DFT results

[r2SCAN+rVV10] a free-standing (001) film of 6 cation layers cut from monoclinic (P21/c) Hf0.5Zr0.5O2, Hf and Zr in alternate planes, with 4 H2O taken up on each face per 27 Å² cell (remark: not checked against measurements; some molecules are loosely bound and turn easily; sensitive to the arrangement of H; the k-mesh can miss a band edge): ionisation energy (face with the lower vacuum level) = 6.75 eV, electron affinity (face with the lower vacuum level) = 2.36 eV
[r2SCAN+rVV10] a free-standing (101) film of 6 cation layers cut from anatase (I41/amd) TiO2, 2×1 cell, bare, doped with 1 La for Ti and 1 F for O per 39 Å² cell, dopants in the second cation layer (remark: not checked against measurements; the k-mesh can miss a band edge): ionisation energy (face near the dopants) = 7.02 eV, ionisation energy (far face) = 7.67 eV, electron affinity (face near the dopants) = 4.52 eV, electron affinity (far face) = 5.17 eV, theoretical band gap (counting any surface states) = 2.50 eV
[r2SCAN+rVV10] free-standing (001) slab of antipolar orthorhombic (Pbca) HfO₂ with 6 cation layers, indexed on a 10.0 × 5.2 × 5.0 Å cell, bare, doped with 2 N for O and 1 O vacancy per 52 Å² cell, dopants in the middle layers (remark: not checked against measurements; the k-mesh can miss a band edge): ionisation energy (face with the higher vacuum level) = 7.08 eV, ionisation energy (face with the lower vacuum level) = 4.77 eV, electron affinity (face with the higher vacuum level) = 4.47 eV, electron affinity (face with the lower vacuum level) = 2.16 eV, theoretical band gap (counting any surface states) = 2.61 eV
[one-shot HSE06 on r2SCAN+rVV10 orbitals and geometries] free-standing (001) slab of antipolar orthorhombic (Pbca) Hf₀.₅Zr₀.₅O₂ with 6 cation layers, (hkl) relative to a 10.0 Å × 5.2 Å × 5.1 Å cell, planes alternately Hf and Zr, adsorbate-free, 2 Gd on Hf sites with 1 V_O per 53 Å² cell, dopants one cation layer below the surface (remark: not checked against measurements; includes a lasting rearrangement of the host; the k-mesh can miss a band edge; 4f levels left out): ionisation energy (face near the dopants) = 8.61 eV, ionisation energy (far face) = 7.49 eV, electron affinity (face near the dopants) = 3.84 eV, electron affinity (far face) = 2.72 eV, theoretical band gap (counting any surface states) = 4.77 eV
[one-shot HSE06 on r2SCAN+rVV10 orbitals and geometries] substrate-free ultrathin film of anatase-type TiO₂ (parent space group I41/amd, (101) orientation, 6 cation layers), 2×1 cell, bare, 1 Al_Ti + 1 H_i per 39 Å² cell, dopants in the second cation layer (remark: not checked against measurements; the k-mesh can miss a band edge): ionisation energy (face near the dopants) = 8.26 eV, ionisation energy (far face) = 8.39 eV
[one-shot HSE06 on r2SCAN+rVV10 orbitals and geometries] a free-standing (110) film of 4 cation layers cut from rutile (P42/mnm) SnO2, 2×1 cell, with 1 × (O replaced by 2 F) on each face per 43 Å² cell (remark: not checked against measurements; the k-mesh can miss a band edge): ionisation energy (mean of both faces) = 9.57 eV, electron affinity (mean of both faces) = 6.87 eV, theoretical band gap (counting any surface states) = 2.70 eV
[r2SCAN+rVV10] free-standing wurtzite (P6_3mc) AlN(0001) slab with 7 cation layers, 2×2 periodicity with 3 × (OH⁻ on the positive-polarization face + H⁺ on the negative-polarization face), In_Al doping of 1 per 33 Å² cell in the outermost cation layer at the positive-polarization face (remark: not checked against measurements; sensitive to the arrangement of H; the k-mesh can miss a band edge): ionisation energy (polarization's positive face) = 4.64 eV, ionisation energy (polarization's negative face) = 2.70 eV, electron affinity (polarization's positive face) = 2.72 eV, electron affinity (polarization's negative face) = 0.78 eV, theoretical band gap (counting any surface states) = 1.92 eV
[one-shot HSE06 on r2SCAN+rVV10 orbitals and geometries] zb-ZnO (F-43m) (110) free-standing film of 10 cation layers, indices based on a 4.5 × 4.5 × 4.5 Å unit cell, 2×2 supercell, coverage of 6 H₂O per 58 Å² on each side (remark: this method missed its lab check; sensitive to the arrangement of H; the k-mesh can miss a band edge): ionisation energy (from the bulk band edge, mean of both faces) = 6.25 eV
[r2SCAN+rVV10] substrate-free GeO₂ film (tetragonal rutile, P42/mnm) with (110) orientation and 6 layers of cations, p(2×1), clean surfaces, 2 substitutional N at O sites with 1 O vacancy per 36 Å² cell, dopants in the second cation layer from the surface (remark: not checked against measurements; the k-mesh can miss a band edge): ionisation energy (face near the dopants) = 6.14 eV, ionisation energy (far face) = 7.81 eV, electron affinity (face near the dopants) = 5.29 eV, electron affinity (far face) = 6.97 eV, theoretical band gap (counting any surface states) = 0.84 eV
[one-shot HSE06 on r2SCAN+rVV10 orbitals and geometries] slab model of the orthorhombic Pca21 Hf₀.₅Zr₀.₅O₂ (001) surface (free-standing, 6 cation layers), polar c axis, alternate Hf and Zr layers, 1 × 2 in-plane cell, OH⁻/H⁺ passivation (2 of each, OH⁻ on the positive face, H⁺ on the negative face), 1 Ba-for-Hf substitution and 1 O vacancy per 53 Å² cell, dopants in the outermost cation plane at the positive face (remark: not checked against measurements; includes a lasting rearrangement of the host; sensitive to the arrangement of H; the k-mesh can miss a band edge): ionisation energy (polarization's positive face) = 7.52 eV, ionisation energy (polarization's negative face) = 6.31 eV, electron affinity (polarization's positive face) = 2.52 eV, electron affinity (polarization's negative face) = 1.32 eV, theoretical band gap (counting any surface states) = 5.00 eV
[r2SCAN+rVV10] isolated slab with 6 metal-atom layers built from bulk P21/c Hf₀.₅Zr₀.₅O₂ in the (111) orientation, Hf and Zr in alternate planes, bare, doped with 1 Ti for Hf per 49 Å² cell, dopants in the outermost cation layer (remark: not checked against measurements; the k-mesh can miss a band edge): ionisation energy (face near the dopants) = 7.42 eV, ionisation energy (far face) = 7.18 eV, electron affinity (face near the dopants) = 3.69 eV, electron affinity (far face) = 3.45 eV, theoretical band gap (counting any surface states) = 3.73 eV
[one-shot HSE06 on r2SCAN+rVV10 orbitals and geometries] freestanding Hf₀.₅Zr₀.₅O₂ membrane with (101) faces and 6 cation layers, derived from the tetragonal P42/nmc polymorph, indexed on a 3.6 × 3.6 × 5.2 Å cell, Hf and Zr in alternate planes, with 2 H2O taken up on each face, doped with 2 Y for Hf and 1 O vacancy per 45 Å² cell, dopants in the outermost cation layer at the face with the higher vacuum level before doping (remark: not checked against measurements; sensitive to the arrangement of H; the k-mesh can miss a band edge): ionisation energy (face with the higher vacuum level before doping) = 6.38 eV, ionisation energy (face with the lower vacuum level before doping) = 7.71 eV, electron affinity (face with the higher vacuum level before doping) = 0.82 eV, electron affinity (face with the lower vacuum level before doping) = 2.15 eV, theoretical band gap (counting any surface states) = 5.55 eV
[r2SCAN+rVV10] a free-standing (-111) film of 6 cation layers cut from monoclinic (P21/c) ZrO2, bare, doped with 1 N for O and 1 F for O per 44 Å² cell, dopants in the outermost cation layer (remark: not checked against measurements; the k-mesh can miss a band edge): ionisation energy (face near the dopants) = 6.52 eV, ionisation energy (far face) = 6.82 eV, electron affinity (face near the dopants) = 2.65 eV, electron affinity (far face) = 2.96 eV, theoretical band gap (counting any surface states) = 3.86 eV
[r2SCAN+rVV10] free-standing β-Ga₂O₃ (010) slab (C2/m phase) with 7 cation layers, orientation given in the axes of a 12.2 × 3.0 × 5.8 Å cell, both faces clean (remark: not checked against measurements; the k-mesh can miss a band edge): ionisation energy (mean of both faces) = 7.36 eV, electron affinity (mean of both faces) = 5.34 eV, theoretical band gap (counting any surface states) = 2.02 eV
[one-shot HSE06 on r2SCAN+rVV10 orbitals and geometries] unsupported (0001)-oriented slab of 6 cation layers from the P-3m1 hexagonal polymorph of La₂O₃, Al-doped, 1 Al for La per 53 Å² cell, dopants in the topmost cation plane, bare, 2 × 2 lateral supercell, indexing cell 3.9 × 3.9 × 6.1 Å (remark: not checked against measurements; includes a lasting rearrangement of the host; the k-mesh can miss a band edge): ionisation energy (face near the dopants) = 5.07 eV, ionisation energy (far face) = 6.44 eV, electron affinity (face near the dopants) = 1.67 eV, electron affinity (far face) = 3.04 eV, theoretical band gap (counting any surface states) = 3.40 eV
[one-shot HSE06 on r2SCAN+rVV10 orbitals and geometries] isolated slab with 6 metal-atom layers built from bulk P21/c HfO₂ in the (111) orientation, Gd-doped in the first subsurface cation layer, 2 Gd on Hf sites and 1 oxygen vacancy per 49 Å², unpassivated (remark: not checked against measurements; the k-mesh can miss a band edge; 4f levels left out): ionisation energy (face near the dopants) = 7.10 eV, ionisation energy (far face) = 7.93 eV, electron affinity (face near the dopants) = 2.18 eV, electron affinity (far face) = 3.01 eV, theoretical band gap (counting any surface states) = 4.92 eV
[one-shot HSE06 on r2SCAN+rVV10 orbitals and geometries] slab model of the orthorhombic Pca21 Hf₀.₅Zr₀.₅O₂ (100) surface (free-standing, 6 cation layers), c-axis polar, Hf and Zr planes alternating, (1×2) cell, no adsorbates, 2 Sm substituted for Hf and 1 O vacancy in each 51 Å² cell, dopants in the cation layer just below the surface at the face of lower vacuum level before doping (remark: not checked against measurements; the k-mesh can miss a band edge; 4f levels left out): ionisation energy (face with the higher vacuum level before doping) = 8.36 eV, ionisation energy (face with the lower vacuum level before doping) = 7.63 eV, electron affinity (face with the higher vacuum level before doping) = 3.67 eV, electron affinity (face with the lower vacuum level before doping) = 2.94 eV, theoretical band gap (counting any surface states) = 4.69 eV
[r2SCAN+rVV10] isolated slab with 6 metal-atom layers built from bulk P21/c Hf₀.₅Zr₀.₅O₂ in the (1̄11) orientation, Hf and Zr planes in alternation, bare slab, 1 Mg substituted for Hf and 1 O vacancy per 44 Å² cell, dopants at mid-thickness (remark: not checked against measurements; the k-mesh can miss a band edge): ionisation energy (face with the higher vacuum level) = 6.83 eV, ionisation energy (face with the lower vacuum level) = 6.66 eV, electron affinity (face with the higher vacuum level) = 3.30 eV, electron affinity (face with the lower vacuum level) = 3.12 eV, theoretical band gap (counting any surface states) = 3.54 eV